Computed values

When a slab cut parallel to the (11-20) plane of Ge<sub>2</sub>MoW (thickness t ≈ 10 Å) is calculated with GAM, the density of states within about 0.2 eV of the Fermi level is 0.561 states/eV per atom.
When a (11-20)-oriented Al<sub>2</sub>CoTi surface (space group R-3m, #166) (8.3 Å thick film) is calculated with r²SCAN+rVV10, the density of states within about 0.2 eV of the Fermi level is 0.702 states/eV per atom, the spin polarisation near the Fermi level is -10.10 % and the largest spin moment on one atom is 1.584 μB.
We ran DFT-HSE06 on MnRu<sub>2</sub>Ta<sub>3</sub> (space group P4/mmm, #123) and found that its density of states within about 0.2 eV of the Fermi level is 0.631 states/eV per atom.
We ran rev-vdW-DF2 on a (100) film of CaAuGa (about 8 Å thick (on the ordered crystal's own axes), with Sr for the outermost Ca) and found that its density of states within about 0.2 eV of the Fermi level is 0.619 states/eV per atom.